DFT results

DFT (r2SCAN) predicts that an O atom (bonded to 2 In and 2 Ga; 3.30 Å from the defect) at an O vacancy holding one H (charge -1; as H on metal; the missing O was bonded to 2 In and 1 Zn; nearest metals In at 1.9 Å, In at 2.0 Å, In at 2.6 Å, Ga at 3.2 Å and Ga at 3.3 Å) in amorphous InGaZnO4 quenched at 270 K/ps (remark: such values missed their lab check; a learned potential made the glass; metals trap two of the electrons, and in HSE06 such forms are almost never as stable as charge +1; includes a lasting rearrangement of the glass) has a ¹⁷O quadrupolar coupling constant C_Q of 3.22 MHz and an asymmetry parameter of the nuclear quadrupole interaction of 0.76.